With r2SCAN, we obtain for an ordered alloy with Ag substituting for 1 of 16 Cu atoms in Cu (space group Fm-3m) (neutral Im-3m Cu15Ag cell, [110] uniaxial tensile loading, all other stresses relaxed to zero) a lateral strain in the [001] direction at 8.8% elongation of -8.5 % and a lateral strain in the [001] direction at 10% elongation of -10.2 %.